[PET-OMAD-S (machine-learned potential)] MoIr₂Co (Cmcm), +0.75% equibiaxial strain in (001): energy relative to the unstrained cell = 2.811 meV/atom, mean in-plane stress, positive in tension = 4.409 GPa
[PET-OMat-S (machine-learned potential)] delta-tungsten carbide, -3% uniaxial strain parallel to [112̄0]: energy relative to the unstrained cell = 19.70 meV/atom, uniaxial stress, positive in tension = -20.29 GPa
[EAM (force field)] PtCo₄Ni₃ (Pmm2), +2% equibiaxial strain in (010): energy relative to the unstrained cell = 3.753 meV/atom, mean in-plane stress, positive in tension = 2.463 GPa
[MACE-MPA-0 (machine-learned potential)] beta-CuCNS (R3m), -1.6% uniaxial strain parallel to [112̄0]: energy relative to the unstrained cell = 0.393 meV/atom, uniaxial stress, positive in tension = -0.463 GPa